## Co3Ir4Fe [C2/m, #12], Ru atom occupying an Ir lattice site, 1 out of 16
HSE06 results
remark: doubtful: it includes the strain energy of another functional's geometry
substitution energy: 0.90 eV